{"formula": "O hopping along O-Si⁴⁺-CH2(for O) at a thick Si(001)/SiO2 interface, model D (around 16: Si-O-Si 131° and 139°)", "xc": "PET-MAD (a learned potential)", "energy change in the hop [eV]": -3.87, "migration barrier [eV]": 0.169}
{"formula": "Pd diffusion along the Si³⁺-Si³⁺-O path at the Si(001)/SiO2 interface (model B, entry 1, Si-Si bond length 2.26 Å, Si-O-Si bond angle 123°) under +5.0% strain", "xc": "PET-MAD (a learned potential)", "energy change in the hop [eV]": -0.239, "migration barrier [eV]": 0.742}
{"formula": "selenium jump along Si(IV)-O-Si(IV) in -2.1%-strained amorphous SiO2 (model B, across bridge 16, Si-O-Si bond angle of 130°)", "xc": "PET-MAD (a learned potential)", "energy change in the hop [eV]": 0.0761, "migration barrier [eV]": 0.97}
{"formula": "Si⁰–Si³⁺–S diffusion pathway of phosphorus, with sulfur in place of oxygen, for entry 43 (2.37 Å Si–Si bond, 145° Si–O–Si angle) in model A of the Si(110)–SiO2 interface under an applied strain of +5.0%", "xc": "HSE06 (CP2K, on a learned potential's structure)", "energy change in the hop [eV]": 1.12, "migration barrier [eV]": 1.12}
{"formula": "B hopping along O-Si⁴⁺-O at a thick rough Si(001)/SiO2 interface, model C (around 25: Si-O-Si 136° and 142°) at -2.0% strain with charge +1", "xc": "HSE06 (VASP, on relaxed structures)", "energy change in the hop [eV]": -0.545, "migration barrier [eV]": 2.86}
{"formula": "germanium atom hopping via Si⁰–C–NH, with carbon in place of Si⁺ and NH in place of oxygen, in model A of the +1.4%-strained Si(110)–SiO2 interface (entry no. 46, Si–Si distance 2.36 Å, Si–O–Si angle 146°)", "xc": "PET-MAD (a learned potential)", "energy change in the hop [eV]": -1.28, "migration barrier [eV]": 1.17}
{"formula": "C hopping along CH2(for O)-Si⁴⁺-CH2(for O) at a Si(110)/SiO2 interface, model D (around 30: Si-O-Si 158° and 127°)", "xc": "PET-MAD (a learned potential)", "energy change in the hop [eV]": 3.63, "migration barrier [eV]": 5.18}
{"formula": "O hop in a-SiO2 with one V_O (path O–Si⁴⁺–O around site 113, θ(Si–O–Si) = 148°, 147°)", "xc": "r2SCAN (VASP, relaxed)", "energy change in the hop [eV]": -0.393, "migration barrier [eV]": 1.41}